{"formula": "polar orthorhombic HfO2", "sg": "#29", "case": "N-Ti pair (N_O–Ti_Hf), charge +1, at a 3-fold site of O, C1 symmetry, local vibrational mode: the only one, mainly a stretch of O-N", "xc": "RPBE at r²SCAN's lattice", "remark": "its lab check passed, but had no case like this; may lie within the host's longitudinal optical band", "harmonic wavenumber [cm-1]": 803}
{"formula": "β-Si3N4(0001) (NH2: 6.0 nm⁻², NH: 6.0 nm⁻²)", "case": "band of the antisymmetric deformation of CH3 bonded to C (mixed with the scissor of CH2 bonded to C and N; 2 modes per cell) at the reacting site after the step N-Hf(NH2)(NEtMe)2* + NH3 → N-Hf(NH2)2(NEtMe)* + HNEtMe (earlier: Hf(NEtMe)4 binds at N-H and loses NEtMe as HNEtMe, then NH3 replaces the grafted group's NEtMe with NH2, releasing HNEtMe), slab model with a cell area of 1.5 nm²", "xc": "PBEsol", "remark": "such values missed their lab check in r2SCAN+rVV10; the product may have lower forms", "harmonic wavenumber (intensity-weighted mean) [cm-1]": 1420}
{"formula": "clean (0001) surface of ruthenium", "case": "band of the symmetric Ru-C stretch of CH3 bonded to three Ru (one mode per cell) at the reacting site after the step NMe2* → NMe* + CH3* (earlier: NMe2 is adsorbed alone), slab model with a cell area of 1.0 nm²", "xc": "PBEsol", "remark": "such values missed their lab check in r2SCAN+rVV10; the product may have lower forms", "harmonic wavenumber [cm-1]": 415}
{"formula": "clean (110) surface of molybdenum", "case": "band of the symmetric Mo-Cl stretch of Cl bonded to two Mo (one mode per cell) at the reacting site after the step MoCl5 → MoCl4* + Cl*, slab model with a cell area of 1.1 nm²", "xc": "r²SCAN+rVV10", "remark": "such values missed their lab check in r2SCAN+rVV10; the product may have lower forms", "harmonic wavenumber [cm-1]": 308}
{"formula": "(101)-oriented alpha-cristobalite SiO2 with 4.9 Q3 Si-OH surface sites per nm²", "case": "band of the bend of OH bonded to Si (mixed with the Si-O stretch of OH bonded to Si; motion of the slab's own bonds; one mode per cell) at the reacting site after the step Hf-O-H* + SiMe3(NMe2) → Hf-O-SiMe3* + HNMe2 (earlier: HfCl4 binds at O-H and loses Cl as HCl, then H2O replaces the grafted group's Cl with OH, releasing HCl (three times)), slab model with a cell area of 1.6 nm²", "xc": "PBEsol", "remark": "such values missed their lab check in r2SCAN+rVV10; another conformer than in r2SCAN+rVV10; the product may have lower forms", "harmonic wavenumber [cm-1]": 1111}
{"formula": "amorphous InGaZnO4 with 6.9 OH per nm²", "case": "band of the bend of OH bonded to two Zn (mixed with the twist of SiH2 bonded to two O; one mode per cell) at the reacting site after the step O-H* + O-SiH2(NHtBu)* → (O)2SiH2* + tBuNH2 (earlier: SiH2(NHtBu)2 binds at O-H and loses NHtBu as tBuNH2), 1.2 nm² cell", "xc": "PBEsol", "remark": "such values missed their lab check in r2SCAN+rVV10; one small patch, and a learned potential made the glass; the product may have lower forms", "harmonic wavenumber [cm-1]": 750}
{"formula": "InP(110), clean surface", "case": "band of the rock of CH3 bonded to N (the lower in wavenumber of 2 such; 3 modes per cell) at the reacting site after the step SiMe3(NMe2) → SiMe3* + NMe2*, slab model with a cell area of 1.5 nm²", "xc": "r²SCAN+rVV10", "remark": "the product may have lower forms", "harmonic wavenumber (intensity-weighted mean) [cm-1]": 1116, "harmonic wavenumber with D in place of H [cm-1]": 885}
{"formula": "(111) face of silicon with one OH grafted onto each outermost silicon atom", "case": "band of the bend of OH bonded to Si (5 modes per cell) at the reacting site before the step O-H* + SiMe3(NMe2) → O-SiMe3* + HNMe2, slab model with a cell area of 1.2 nm²", "xc": "rev-vdW-DF2", "remark": "an idealized termination", "harmonic wavenumber (intensity-weighted mean) [cm-1]": 914}
{"formula": "clean (111) surface of rhodium", "case": "band of the C-H stretch of CH bonded to two C and Ru (5 modes per cell) at the reacting site after the step RuCp2 → Ru(C5H5)* + C5H5*, slab model with a cell area of 1.0 nm²", "xc": "PBEsol", "remark": "such values missed their lab check in r2SCAN+rVV10; the product may have lower forms", "harmonic wavenumber (intensity-weighted mean) [cm-1]": 3166}
{"formula": "cubic BAs", "sg": "F-43m", "case": "C on As's site next to interstitial H, charge 0, C3v symmetry, local vibrational mode: the 3rd highest of 9, shared by the defect's H and C, 2-fold degenerate", "xc": "r2SCAN", "harmonic wavenumber [cm-1]": 791, "harmonic wavenumber (64-site cell, one k-point) [cm-1]": 807, "harmonic wavenumber (¹³C in place of ¹²C at the defect's C) [cm-1]": 781}
{"formula": "a-Al2O3 with 7.2 surface OH sites per nm²", "case": "band of the Al-O stretch of O bonded to two Al and Hf (one mode per cell) at the reacting site after the step O-H* + HfCl4 → O-HfCl3* + HCl, slab model with a cell area of 1.1 nm²", "xc": "r²SCAN+rVV10", "remark": "such values missed their lab check in r2SCAN+rVV10; one small patch, and a learned potential made the glass; other bonds also changed, which the equation doesn't show; the product may have lower forms", "harmonic wavenumber [cm-1]": 681}
{"formula": "clean (111) surface of iridium", "case": "band of the Ir-H stretch of IrH bonded to 9 Ir (one mode per cell) at the reacting site before the step C5H5* + H* → CpH (earlier: CpH dissociates at a bond to H), slab model with a cell area of 1.0 nm²", "xc": "PBEsol", "remark": "such values missed their lab check in r2SCAN+rVV10", "harmonic wavenumber [cm-1]": 2162}
{"formula": "monoclinic ZrO2", "sg": "P21/c", "case": "N on O's site next to Sr on Zr's site, charge -1, at a 3-fold site of O, C1 symmetry, local vibrational mode: the only one, mainly a stretch of O-N", "xc": "RPBE at r²SCAN's lattice", "remark": "its lab check passed, but had no case like this; may lie within the host's longitudinal optical band", "harmonic wavenumber [cm-1]": 824}
{"formula": "wurtzite AlN", "sg": "#186", "case": "B-Li pair (B_Al–Li_Al), charge -1, C1 symmetry, local vibrational mode: the only one found about its light atoms, mostly of atoms other than the defect's B and Li, in a phonon gap", "xc": "PBEsol at r²SCAN's lattice", "remark": "its lab check passed, but had no case like this; further local modes may be missing", "harmonic wavenumber [cm-1]": 590}
{"formula": "(2×1)-reconstructed Ge(100) surface with each dimer capped by one OH and one H and all OH on the same side of the row", "case": "band of the C-C stretch of CH3 bonded to C (mixed with the N-C stretch of CH3 bonded to N; the highest in wavenumber of 3 such; one mode per cell) at the reacting site after the step O-H* + Hf(NEtMe)4 → O-Hf(NEtMe)3* + HNEtMe, slab model with a cell area of 1.3 nm²", "xc": "r²SCAN+rVV10", "remark": "the product may have lower forms", "harmonic wavenumber [cm-1]": 1044}
{"formula": "HfZrO4", "sg": "#7", "case": "W-O pair (W_Hf–O_i), polar orthorhombic phase, Hf and Zr in alternate (001) planes, charge 0, at a 3-fold site of O, C1 symmetry, local vibrational mode: the 2nd highest of 2, mostly of atoms other than the defect's O", "xc": "HSE06 at r²SCAN's lattice", "remark": "its lab check passed, but had no case like this; may lie within the host's longitudinal optical band", "harmonic wavenumber [cm-1]": 821}
{"formula": "OH/H-terminated GaAs(110) (one OH on each surface Ga, one H on each surface As)", "case": "band of the torsion of OH bonded to Ga (one mode per cell) at the reacting site after the step O-H* + SiMe3(NMe2) → O-SiMe3* + HNMe2, slab model with a cell area of 1.4 nm²", "xc": "rev-vdW-DF2", "remark": "the product may have lower forms", "harmonic wavenumber [cm-1]": 387}
{"formula": "α-GaN", "case": "Be-vacancy pair (Be_Ga–V_N), charge +2, Cs symmetry, local vibrational mode: the 3rd highest of 5, in a phonon gap", "xc": "RPBE at r²SCAN's lattice", "remark": "its lab check passed, but had no case like this", "harmonic wavenumber [cm-1]": 456}
{"formula": "cubic Y2O3", "sg": "Ia-3", "case": "Al on Y's site next to a vacancy of O, charge +2, C1 symmetry, local vibrational mode: the highest of 3", "xc": "PBEsol at r²SCAN's lattice", "remark": "its lab check passed, but had no case like this; the structure may be metastable in r2SCAN", "harmonic wavenumber [cm-1]": 635}